Simulation summary

At the r2SCAN meta-GGA level, CuNi (space group Pm$\bar{3}$m) (remark: doubtful: it includes the strain energy of another functional's geometry) shows an energy difference ΔE with respect to the P4/mmm phase of 36.67 meV/atom.
At the rSCAN level, Pb2ZrTiO6 (space group P4mm) (remark: doubtful: it includes the strain energy of another functional's geometry) shows an energy difference ΔE with respect to the P4/mmm phase of -50.90 meV/atom.